Calculated properties

## Ag3In, slab model of the (111) surface, roughly 10 Å in thickness, outermost In sites occupied by Bi
DFT (PBE) results
remark: doubtful
DOS near E_F (about ±0.2 eV): 0.313 states/eV per atom